First-principles data

hydroxylated monoclinic HfO2(-111), with 2.3 terminal OH, 2.3 bridging OH and 2.3 H2O per nm², O atom (in C9H21O3Ti; bonded to C and Ti; one of 2 alike) of the adsorbed product of the step O-H* + Ti(OiPr)4 → O-Ti(OiPr)3* + iPrOH, coverage 0.76 per nm² | r²SCAN ΔSCF on r²SCAN+rVV10 geometries (remark: its lab check passed, but had no case like this; the product may have lower forms) | binding energy E_b of the oxygen 1s level with respect to the vacuum level of the surface without adsorbates (calibrated to one measured line): 535.75 eV | E_B(O 1s) − E_B(substrate O 1s): 1.01 eV | initial-state O 1s chemical shift referenced to the substrate signal: 0.69 eV | final-state contribution to the O 1s core-level shift relative to the substrate peak: 0.32 eV